First-principles data

## gaseous RuCp(CO)2⁻, singlet, anion of: dicarbonyl(cyclopentadienyl)ruthenium
ωB97X-D3(BJ) results
center-to-ligand d$_{min}$(Ru–C): 1.827 angstrom
longest Ru–C distance from the central atom to a ligand: 2.303 angstrom
∠C–Ru–C: 87 degrees
θ(C-Ru-Cp): 136 degrees

## gaseous Ru(C4H6), name: (butadiene)ruthenium
ωB97X-D3(BJ) results
center-to-ligand d$_{min}$(Ru–C): 2.041 angstrom
longest Ru–C distance from the central atom to a ligand: 2.059 angstrom

## gaseous Ru(PhEt)(C4H6)⁻, doublet, anion of: (butadiene)(ethylbenzene)ruthenium
ωB97X-D3(BJ) results
remark: the ion is at best metastable
center-to-ligand d$_{min}$(Ru–C): 2.098 angstrom
longest Ru–C distance from the central atom to a ligand: 2.622 angstrom
C4H6-Ru-PhEt angle: 175 degrees

## gaseous Ru(allyl)2, name: bis(allyl)ruthenium
ωB97X-D3(BJ) results
remark: a ground state's spin is unsure
center-to-ligand d$_{min}$(Ru–C): 2.047 angstrom
longest Ru–C distance from the central atom to a ligand: 2.158 angstrom
allyl-Ru-allyl angle: 130 degrees

## gaseous Ru(allyl)2(cod)⁻, doublet, rearranged, anion of: bis(allyl)(1,5-cyclooctadiene)ruthenium
ωB97X-D3(BJ) results
remark: the ion is at best metastable
minimum interatomic separation between Ru and C: 2.105 angstrom

## gaseous Ru(dmbd)(CO)2⁺, doublet, cation of: dicarbonyl(2,3-dimethylbutadiene)ruthenium
ωB97X-D3(BJ) results
center-to-ligand d$_{min}$(Ru–C): 1.956 angstrom
longest Ru–C distance from the central atom to a ligand: 2.254 angstrom
∠C–Ru–C: 94 degrees
C-Ru-dmbd angle: 133 degrees

## gaseous Ru(allyl)I(CO)2, name: (allyl)dicarbonyliodoruthenium
ωB97X-D3(BJ) results
center-to-ligand d$_{min}$(Ru–C): 1.804 angstrom
longest Ru–C distance from the central atom to a ligand: 2.197 angstrom
distance between the ruthenium and iodine atoms: 2.616 angstrom
∠C–Ru–C: 89 degrees
C-Ru-I bond angle (min.): 94 degrees
largest carbon–ruthenium–iodine bond angle: 98 degrees

## gaseous Ru(CO)4(thf)⁻, doublet, in loosely held pieces, anion of: tetracarbonyl(tetrahydrofuran)ruthenium
ωB97X-D3(BJ) results
minimum interatomic separation between Ru and C: 1.885 angstrom

## gaseous RuCpH(CO)2, name: dicarbonyl(cyclopentadienyl)hydridoruthenium
ωB97X-D3(BJ) results
center-to-ligand d$_{min}$(Ru–C): 1.868 angstrom
longest Ru–C distance from the central atom to a ligand: 2.261 angstrom
distance from central Ru to ligand H: 1.587 angstrom
∠C–Ru–C: 92 degrees
θ(C-Ru-Cp): 130 degrees
C–Ru–H valence angle: 84 degrees

## gaseous Ru(iPrCp)2⁺, doublet, cation of: bis(isopropylcyclopentadienyl)ruthenium
ωB97X-D3(BJ) results
center-to-ligand d$_{min}$(Ru–C): 2.166 angstrom
longest Ru–C distance from the central atom to a ligand: 2.263 angstrom
iPrCp-Ru-iPrCp angle: 179 degrees

## gaseous Ru(CO)4(N2)
PBE0-D3(BJ) results
shortest Ru-C distance, centre to ligand: 1.881 angstrom
longest Ru–C distance from central atom to ligand: 1.948 angstrom
d(Ru-N), centre to ligand: 2.043 angstrom
intrinsic atomic orbital (IAO) charge of the central Ru atom: 0.51 e
Bader partial charge on the Ru centre: 0.76 e

## gaseous Ru(chd), name: (1,3-cyclohexadiene)ruthenium
ωB97X-D3(BJ) results
center-to-ligand d$_{min}$(Ru–C): 2.038 angstrom
longest Ru–C distance from the central atom to a ligand: 2.061 angstrom

## gaseous Ru(MeCp)(dmpd), name: (2,4-dimethylpentadienyl)(methylcyclopentadienyl)ruthenium
ωB97X-D3(BJ) results
center-to-ligand d$_{min}$(Ru–C): 2.135 angstrom
longest Ru–C distance from the central atom to a ligand: 2.229 angstrom
MeCp-Ru-dmpd angle: 174 degrees

## gaseous Ru(allyl)2(CO)⁺, doublet, cation of: bis(allyl)(carbonyl)ruthenium
ωB97X-D3(BJ) results
center-to-ligand d$_{min}$(Ru–C): 1.942 angstrom
longest Ru–C distance from the central atom to a ligand: 2.249 angstrom
C-Ru-allyl angle: 111 degrees
allyl-Ru-allyl angle: 137 degrees

## gaseous Ru(EtCp)(CO)⁺, singlet, cation of: carbonyl(ethylcyclopentadienyl)ruthenium
ωB97X-D3(BJ) results
center-to-ligand d$_{min}$(Ru–C): 1.967 angstrom
longest Ru–C distance from the central atom to a ligand: 2.184 angstrom
C-Ru-EtCp angle: 125 degrees

## gaseous Ru(CO)2(NH3), name: amminedicarbonylruthenium
ωB97X-D3(BJ) results
center-to-ligand d$_{min}$(Ru–C): 1.780 angstrom
longest Ru–C distance from the central atom to a ligand: 1.832 angstrom
distance between the ruthenium and nitrogen atoms: 2.204 angstrom
∠C–Ru–C: 86 degrees
C-Ru-N bond angle (min.): 98 degrees
largest carbon–ruthenium–nitrogen bond angle: 176 degrees